Computed values

Compound  Symmetry  System  Theory  Result
K3NaCa(CN2)3  R-3m  -  HSE06  calculated least direct gap 5.00 eV
behierite (tantalum borate)  -  temperature: 300, grain: 20  Boltzmann equation in PET-MAD, on a structure that the potential relaxed and DFT didn't  mean lattice thermal conductivity in grains of 20 nm at 300 K by the Boltzmann equation in a learned potential 8.43 W/(m K)
Hf2TiIr3BiSb2  I-4m2  -  r2SCAN  shear modulus 67 GPa; Young's modulus 178 GPa
monoclinic HgCuF5  C2/c, #15  -  r²SCAN+U  volume 14 Å³ per atom